{"compound": "Li2Nd2Si3", "space_group": "Cmcm", "system": "(100) surface, ending in Li2Nd2Si3 over Li2Nd2Si3", "method": "r2SCAN", "outer atoms move out from slab middle (Li) [Å]": 0.23, "outer atoms move out from slab middle (Nd) [Å]": -0.15}
{"compound": "Bi₇C₁₂La₂₁Mn₈(110)", "space_group": "Fm3̄m", "system": "2 Bi termination above 2 La and 4 La", "method": "r2SCAN", "outer atoms move out from slab middle (Bi) [Å]": -0.29}
{"compound": "FeC6H2O4N2·2H2O", "space_group": "P-1", "system": "(110) surface, ending in O over 2 H", "method": "r²SCAN+rVV10", "outer atoms move out from slab middle (O) [Å]": 0.32}
{"compound": "ordered Ta₀.₅Nb₀.₅O₂(100)", "space_group": "C2/m", "system": "O termination above Nb", "method": "r2SCAN", "outer atoms move out from slab middle (O) [Å]": -0.19}
{"compound": "Mg₈Pd₂Zn(010)", "space_group": "C2/m", "system": "Mg₈Pd₂Zn termination above Mg₈Pd₂Zn", "method": "r2SCAN", "outer atoms move out from slab middle (Pd) [Å]": -0.28, "outer atoms move out from slab middle (Zn) [Å]": -0.15}
{"compound": "stannous sulfate(011)", "space_group": "P1̄", "system": "Sn termination above 2 O", "method": "r²SCAN+rVV10", "outer atoms move out from slab middle (Sn) [Å]": -0.33}
{"compound": "full-Heusler Co₂GaV(100)", "system": "a half-occupied layer of Co termination above VGa", "method": "r2SCAN", "outer atoms move out from slab middle (Co) [Å]": -0.15}
{"compound": "yttrium orthoaluminate(100)", "space_group": "Cmcm", "system": "2 O termination above Y", "method": "r2SCAN", "outer atoms move out from slab middle (O) [Å]": -0.03}
{"compound": "BiCd2O2(AsO4)", "space_group": "Cmc21", "system": "(130) surface, ending in CdO over O", "method": "r2SCAN", "outer atoms move out from slab middle (Cd) [Å]": -0.44, "outer atoms move out from slab middle (O) [Å]": -0.19}
{"compound": "Mo3Pd2N", "space_group": "P4132", "system": "(110) surface, ending in 2 Mo over 2 Pd", "method": "r2SCAN", "outer atoms move out from slab middle (Mo) [Å]": -0.33}
{"compound": "Co₄GeMn₃(101)", "space_group": "I4/mmm", "system": "a half-occupied layer of Ge termination above Co", "method": "r2SCAN", "outer atoms move out from slab middle (Ge) [Å]": -0.10}
{"compound": "Fe8Al", "space_group": "I4/mmm", "system": "(101) surface, ending in 3 Fe over Fe2Al", "method": "r2SCAN", "outer atoms move out from slab middle (Fe) [Å]": -0.14}
{"compound": "V5Se4", "space_group": "C2/m", "system": "(100) surface, ending in Se over V", "method": "r2SCAN", "outer atoms move out from slab middle (Se) [Å]": -0.02}
{"compound": "Sn(SCN)F", "space_group": "Pnma", "system": "(011) surface, ending in S over C", "method": "r²SCAN+rVV10", "outer atoms move out from slab middle (S) [Å]": 0.00}
{"compound": "Ba₄O₁₀Sc₃(001)", "space_group": "I4/mmm", "system": "O termination above Ba", "method": "r2SCAN", "outer atoms move out from slab middle (O) [Å]": -0.01}
{"compound": "Na₅O₅V(010)", "space_group": "Pbcm", "system": "O termination above O and 3 Na", "method": "r2SCAN", "outer atoms move out from slab middle (O) [Å]": -0.05}
{"compound": "C₅H₁₀ErNO₈(101)", "space_group": "P2₁", "system": "O (out of NO₂) termination above 2 O (out of C₂H₅O₂), a half-occupied layer of H, C, C₂H₅ (out of C₂H₅O₂), NO (out of NO₂) and 2 O", "method": "r²SCAN+rVV10", "outer atoms move out from slab middle (O) [Å]": -1.13}
{"compound": "silver metaphosphate(001)", "space_group": "P2₁/c", "system": "Ag termination above O", "method": "r2SCAN", "outer atoms move out from slab middle (Ag) [Å]": -0.59}
{"compound": "HgK₂O₂(001)", "space_group": "I4/mmm", "system": "K termination above O", "method": "r2SCAN", "outer atoms move out from slab middle (K) [Å]": -0.01}
{"compound": "NpP₄S₁₂(110)", "space_group": "I4₁/a", "system": "S termination above 2 S, S, P, P and S", "method": "r2SCAN", "outer atoms move out from slab middle (S) [Å]": -1.55}
{"compound": "Sb₃Tb₅(101̄0)", "space_group": "P6₃/mcm", "system": "Sb termination above Tb", "method": "r²SCAN+rVV10", "outer atoms move out from slab middle (Sb) [Å]": 0.04}
{"compound": "T2-Al₂C₂Mg(101̄0)", "space_group": "P3̄m1", "system": "a half-occupied layer of Mg termination above AlC", "method": "r2SCAN", "outer atoms move out from slab middle (Mg) [Å]": -0.41}
{"compound": "LiEu2IrO6", "space_group": "P21/c", "system": "(010) surface, ending in O over O", "method": "r2SCAN", "outer atoms move out from slab middle (O) [Å]": -0.15}
{"compound": "CuMnO₆Sb(100)", "space_group": "P4₂nm", "system": "3 O termination above CuMnSb, pattern: 2 of 2 that end so", "method": "r²SCAN+U", "outer atoms move out from slab middle (O) [Å]": 0.10}
{"compound": "B₆C(101̄4)", "space_group": "R3̄m", "system": "B termination above 2 B", "method": "r2SCAN", "outer atoms move out from slab middle (B) [Å]": -0.50}
{"compound": "Ba2Ca(HPO4)2(H2PO4)2", "space_group": "P21/c", "system": "(011) surface, ending in H (out of BaHO2) over BaO2 (out of BaHO2) and HO", "method": "r2SCAN", "outer atoms move out from slab middle (H) [Å]": 0.02}
{"compound": "zinc hexafluorostannate(011̄2)", "space_group": "R3̄", "system": "a half-occupied layer of F termination above 2 F and ZnSn", "method": "r2SCAN", "outer atoms move out from slab middle (F) [Å]": 0.06}
{"compound": "NbAs2", "space_group": "C2/m", "system": "(20-1) surface, ending in As over As and Nb", "method": "r2SCAN", "outer atoms move out from slab middle (As) [Å]": -0.02}
{"compound": "Fe₂NdSi₂(001)", "space_group": "I4/mmm", "system": "a half-occupied layer of Nd termination above Si", "method": "r2SCAN", "outer atoms move out from slab middle (Nd) [Å]": -0.19}
{"compound": "Fe₃NW₃(100)", "space_group": "Fd3̄m", "system": "a half-occupied layer of Fe₂N₂ termination above 2 Fe", "method": "r2SCAN", "outer atoms move out from slab middle (Fe) [Å]": -0.13, "outer atoms move out from slab middle (N) [Å]": -0.34}
{"compound": "AgSe₃SrY(001)", "space_group": "Cmcm", "system": "a half-occupied layer of SrAgSe termination above Se", "method": "r²SCAN+rVV10", "outer atoms move out from slab middle (Sr) [Å]": -0.65, "outer atoms move out from slab middle (Se) [Å]": 0.15, "outer atoms move out from slab middle (Ag) [Å]": -0.12}
{"compound": "PdSiTi(001)", "space_group": "Pnma", "system": "Pd termination above Si", "method": "r2SCAN", "outer atoms move out from slab middle (Pd) [Å]": -0.13}